Simulation summary

Calculations on the TiN(100) surface carrying 11.2 adsorbed hydrogen atoms per nm², with no adsorbates beforehand (0.71 nm^2 surface supercell) with r²SCAN+rVV10 (remark: a rebuilt layer, which a real surface needn't reach) yield a mean net atomic charge (Bader) before modification, surface N that gains 2 added H neighbours of -1.78 e, an average Bader charge on surface N atoms with 2 added H, after surface modification of -1.38 e, a starting mean length of the surviving N–Ti back bonds at surface N to which 2 added H will be bonded of 2.118 angstrom and a mean bond distance from surface N carrying 2 added H to its back-bonded Ti neighbors, intact bonds, after modification of 2.165 angstrom.

Calculations on the reaction in which aqueous F⁻ cleaves the Si-H bond of Si(OH)3-H (with 3 extra explicit water molecules and 1 M etchant, via an associative route) with DLPNO-CCSD(T)/CBS//B3LYP-D4 plus ωB97M-V/SMD solvation (remark: this method missed its lab check) yield a ΔG(separated reactants → reactant complex) at 25 °C of 14.8 kJ mol⁻¹, a ΔG of TS1 for Si-F bond formation at 25 °C with respect to the separate reactants of 40.4 kJ mol⁻¹, a G(first intermediate, adduct) − G(separated reactants) at 25 °C of 29.8 kJ mol⁻¹, a ΔG(isolated reactants → transition state 2) for cleavage of the Si–H bond at 25 °C of 80.9 kJ mol⁻¹, a ΔG of the second intermediate vs. separated reactants (bond broken, new group bound to the center, 25 °C) of 56.6 kJ mol⁻¹ and a G_rel of the product complex (25 °C, reference: infinitely separated reactants) of -61.3 kJ mol⁻¹.

Calculations on the fluorine-vacancy pair (F_O–V_Sn) in rutile stannic oxide (P42/mnm) (energetically preferred configuration in each charge state) with HSE06 (remark: the supercell may bias an open shell's anisotropy; not checked against measurements) yield a (-2/-3) charge transition level above the VBM at -1.5% hydrostatic volume change of 2.161 eV, a (-2/-3) charge transition level above the VBM at +1.5% hydrostatic volume change of 2.117 eV, a Fermi level above E_V at which the stable charge state changes between -2 and -3, with -2% biaxial strain in the (001) plane of 2.154 eV, a Fermi level above E_V at which the stable charge state changes between -2 and -3, with +2% biaxial strain in the (001) plane of 2.133 eV, a thermodynamic transition level (-2/-3) relative to the valence band maximum, uniaxial stress along [100] giving -1% strain, energetically preferred orientation of 2.153 eV and a thermodynamic transition level (-2/-3) relative to the valence band maximum, uniaxial stress along [100] giving +1% strain, energetically preferred orientation of 2.148 eV.

With LAK on r²SCAN geometries, we obtain for an In atom (bonded to 6 O at 2.03 to 2.39 Å) in amorphous phase of InGaZnO4 (270 K/ps quench) (no defects, quench #1) (remark: such values missed their lab check, which had only other elements; a learned potential made the glass) a C_Q (e²qQ/h) of ¹¹⁵In of -270 MHz.